Within HSE06+SOC, conduction-band electrons in α-Mg2GeO4 is found to have an absolute Seebeck coefficient S(T = 600 K) at doping level N = 1e+18 cm⁻³ of -463 μV/K, an absolute Seebeck coefficient S(T = 600 K) at doping level N = 1e+19 cm⁻³ of -269 μV/K and an absolute Seebeck coefficient S(T = 600 K) at doping level N = 1e+20 cm⁻³ of -105 μV/K.
P-type transport in Ca4PdO6 (No. 167) was studied in r2SCAN+SOC, where its absolute Seebeck coefficient S(T = 600 K) at doping level N = 1e+18 cm⁻³ equals 822 μV/K, its absolute Seebeck coefficient S(T = 600 K) at doping level N = 1e+19 cm⁻³ equals 624 μV/K, its absolute Seebeck coefficient S(T = 600 K) at doping level N = 1e+20 cm⁻³ equals 425 μV/K and its absolute Seebeck coefficient S(T = 600 K) at doping level N = 1e+21 cm⁻³ equals 228 μV/K.